At the LAK level, intermetallic LiZrPtGa in F-43m shows a formation energy of -0.9 eV per atom.

According to LDA, intermetallic GaAl5 in P-6m2 (remark: doubtful: it includes the strain energy of another functional's geometry) has a formation energy of 0.0 eV per atom.

According to GGA-PBEsol, intermetallic Ni2Sn in Fd-3m has a formation energy of -0.1 eV per atom.

According to GGA-PBEsol, intermetallic Zr2AuCu in Cmmm has a formation energy of -0.3 eV per atom.

According to optPBE-vdW, intermetallic MoRh2Al3 in P4/mmm has a formation energy of -0.7 eV per atom.

According to AM05, intermetallic ZnLaYAl in F-43m has a formation energy of -0.3 eV per atom.

At the HSE06+D3(BJ) level, SiGe5P6 in Cm shows a formation energy of 0.0 eV per atom.

According to r²SCAN, Ag2SnGeAs2 in P1 has a formation energy of 0.1 eV per atom.

At the r²SCAN level, intermetallic Ba2NiHg in R3m shows a formation energy of -0.2 eV per atom.

At the MACE-MPA-0 (machine-learned potential) level, LaZrTaO6 in P-31c shows a formation energy of -3.4 eV per atom.

According to PET-OMat-S (machine-learned potential), RbGaBr2Cl in P-1 has a formation energy of -1.5 eV per atom.

According to r²SCAN, intermetallic Co2AgSn4 in R-3m has a formation energy of 0.1 eV per atom.

At the GAM level, InGaSbAs in P4/nmm shows a formation energy of 0.2 eV per atom.

At the r2SCAN+D3(BJ) level, Cs3RbTeHI in I4mm (remark: doubtful: it includes the strain energy of another functional's geometry) shows a formation energy of -1.2 eV per atom.

According to optPBE-vdW, ZnSc4C2S in P-6m2 (remark: doubtful: it includes the strain energy of another functional's geometry) has a formation energy of -1.0 eV per atom.

According to SCAN+rVV10, intermetallic InAuNiSn in P3m1 has a formation energy of -0.3 eV per atom.

According to MACE-MPA-0 (machine-learned potential), LiAgO2 (lithium silver oxide) in C2/m has a formation energy of -0.9 eV per atom.

At the r²SCAN level, W2ZnSi3 (tungsten zinc silicide) in P4mm shows a formation energy of 0.0 eV per atom.

According to optB88-vdW, InGaBAs3 in Imm2 (remark: doubtful: it includes the strain energy of another functional's geometry) has a formation energy of 0.1 eV per atom.

According to HSE06, intermetallic AlCu3 in P4/mmm (remark: doubtful: it includes the strain energy of another functional's geometry) has a formation energy of -0.2 eV per atom. As measured, AlCu3 (phase not stated) has a formation enthalpy of -16.8 kcal/mol (298 K).

At the LDA level, Ta2Zr2VN5 in P-6m2 (remark: doubtful: it includes the strain energy of another functional's geometry) shows a formation energy of -1.6 eV per atom.

According to r2SCAN+SOC, Hf2ZrTaN4 (hafnium zirconium tantalum nitride) in Pmm2 has a formation energy of -1.7 eV per atom.

At the r²SCAN level, Ba5AsP7 in Cm shows a formation energy of -1.0 eV per atom.

According to LDA, intermetallic RuIr3 in I4/mmm (remark: doubtful: it includes the strain energy of another functional's geometry) has a formation energy of 0.0 eV per atom.

According to BEEF-vdW, Sr9Te2Se in C2/m has a formation energy of -0.8 eV per atom.

At the OFR2 level, intermetallic LaCuZn2Al in Imm2 (remark: doubtful: it includes the strain energy of another functional's geometry) shows a formation energy of -0.4 eV per atom.

According to GAM, lithium indium telluride in P-3m1 has a formation energy of -0.3 eV per atom.

At the HSE06 level, intermetallic Mn2FeSn3 in Cmmm (remark: doubtful) shows a formation energy of 0.0 eV per atom.

According to TPSS, PtAlGe in F-43m has a formation energy of -0.6 eV per atom.

According to SCAN, TaNbAsP in Pmm2 (remark: doubtful: it includes the strain energy of another functional's geometry) has a formation energy of -0.8 eV per atom.

At the WC level, CuGa3Sb2Te2 in P-4m2 (remark: doubtful: it includes the strain energy of another functional's geometry) shows a formation energy of -0.1 eV per atom.

At the HSE06+D3(BJ) level, ZrTiSe4Br4 in C2 shows a formation energy of -1.2 eV per atom.